Q: What does r2SCAN+D3(BJ) give for GaAl₃AsP₂Bi in Cm, no. 8?
A: The enthalpy of mixing ΔH_mix from the R3m end members GaAl₃P₃Bi and GaAl₃As₃Bi is 2.428 meV/atom.